Computed values

We ran ωB97X-D3(BJ) on gaseous Co(O)H2⁺ (triplet, rearranged, cation of: dihydridooxocobalt) and found that its R_Co–O is 2.024 Å and its shortest Co–H distance is 2.706 Å.

When gaseous Co(acac)2 (acac: acetylacetonato) is calculated with PBE0-D3(BJ), the distance from the central Co to the ligand O atom is 1.932 Å, the intrinsic atomic orbital charge on the central Co is 1.36 e and the Bader charge of the central Co atom is 1.41 e.

When the reactant complex of the gas-phase protolysis Co(acac)2 + N2H4 → Co(NH2NH)(acac) + Hacac (quartet; Hacac: acetylacetone (enol), acac: acetylacetonate) is calculated with ωB97X-D3(BJ), the d(Co–O) for the bond broken by the reaction is 1.99 Å, the cobalt-oxygen bond order from Mayer analysis for the bond that the reaction breaks is 0.85, the d(H–N) for the bond broken by the reaction is 1.02 Å, the hydrogen-nitrogen bond order from Mayer analysis for the bond that the reaction breaks is 0.98, the r(Co–N) for the bond made in the reaction is 2.13 Å and the Mayer bond order (MBO) of the Co–N bond created during the reaction is 0.41.

When the product complex of the gas-phase silylation Co(acac)2 + SiH4 → Co(SiH3)(acac) + Hacac (quartet; Hacac: acetylacetone (enol), acac: acetylacetonate) is calculated with ωB97X-D3(BJ), the d(Co–O) for the bond broken by the reaction is 2.09 Å, the cobalt-oxygen bond order from Mayer analysis for the bond that the reaction breaks is 0.26, the d(H–Si) for the bond broken by the reaction is 4.96 Å, the hydrogen-silicon bond order from Mayer analysis for the bond that the reaction breaks is 0.00, the r(Co–Si) for the bond made in the reaction is 2.40 Å and the Mayer bond order (MBO) of the Co–Si bond created during the reaction is 0.91.

When gaseous Co(O)H2 (name: dihydridooxocobalt) is calculated with ωB97X-D3(BJ) (remark: a species has a lower, rearranged form; the neutral has a lower form), the R_Co–O is 1.537 Å, the centre-to-ligand Co–H distance is 1.447 Å, the angle H-Co-H is 97 deg and the ∠H–Co–O is 107 deg.

We ran ωB97X-D3(BJ) on gaseous Co(OAc)2⁺ (triplet, cation of: bis(acetato)cobalt) and found that its centre-to-ligand Co–O distance is 1.863 Å, its smallest O–Co–O bond angle is 69 deg and its largest angle subtended at Co by two O atoms is 180 deg.

We ran ωB97X-D3(BJ) on gaseous Co(OH)⁺ (quartet, cation of: hydroxocobalt) and found that its R_Co–O is 1.712 Å.

When gaseous Co(OMe)2⁻ (triplet, anion of: dimethoxocobalt) is calculated with ωB97X-D3(BJ), the centre-to-ligand Co–O distance is 1.842 Å and the angle O-Co-O is 174 deg.